DFT results

Task: estimate the r2SCAN+rVV10 result for Zr3Cu2O [P4132].
Answer: calculated bandgap 0.00 eV

Task: estimate the DD-r2SCANH with spin-orbit coupling result for CdS2O3·2H2O [P21/c, monoclinic].
Answer: calculated bandgap 6.49 eV